First-principles data

compound & symmetry & case & method & result \\
\hline
Sn & - & (001) film, about 9 Å thick & GGA-PBEsol & lattice parameter along the a axis 5.816 Å; mean distance to the closest neighbouring atom 2.964 Å; z_max − z_min of the atomic positions 7.267 Å \\
cubic CoAl3 & Pm-3m & Pb-for-Al substitution (Pb_Al), 1-in-24 replacement & GGA-PBEsol & lattice parameter along the a axis 3.802 Å; average distance from the dopant site to its 12 nearest neighbors 2.807 Å; ΔV_atom/V_atom 3.208 % \\
orthorhombic ordered AlP0.2As0.8 & Imm2 & - & GGA-PBE & lattice parameter along the a axis 4.023 Å; length of lattice vector b 20.11 Å; lattice parameter c 5.681 Å; crystal density 3.365 g/cc; mean distance to the closest neighbouring atom 2.444 Å; minimum interatomic distance 2.394 Å \\
monoclinic ordered Sn0.25Ge0.25Si0.5O2 & C2 & - & GGA-PBE & lattice parameter along the a axis 7.288 Å; length of lattice vector b 7.267 Å; lattice parameter c 7.358 Å \\
CoWP & Pnma & - & GGA-PBEsol & lattice parameter along the a axis 5.730 Å; length of lattice vector b 3.711 Å; lattice parameter c 6.677 Å; crystal density 12.80 g/cc; mean distance to the closest neighbouring atom 2.233 Å; minimum interatomic distance 2.165 Å \\
monoclinic ordered In0.4Ga0.2Al0.4As & Cm & Se-for-As substitution (Se_As) (next to 1 Al and 3 In), 1-in-15 replacement & GGA-PBE & lattice parameter along the a axis 7.300 Å; length of lattice vector b 4.196 Å; lattice parameter c 17.28 Å; average distance from the dopant site to its 4 nearest neighbors 2.684 Å; ΔV_atom/V_atom 1.275 % \\
orthorhombic ordered Hf0.5Zr0.5NbO4 & Pmm2 & - & GGA-PBEsol & lattice parameter along the a axis 3.552 Å; length of lattice vector b 7.083 Å; lattice parameter c 5.062 Å \\
orthorhombic Al2Cu & Immm & B-for-Al substitution (B_Al), 1-in-18 replacement & GGA-PBEsol & lattice parameter along the a axis 2.822 Å; length of lattice vector b 3.719 Å; lattice parameter c 8.095 Å; average distance from the dopant site to its 12 nearest neighbors 2.741 Å; ΔV_atom/V_atom -0.985 % \\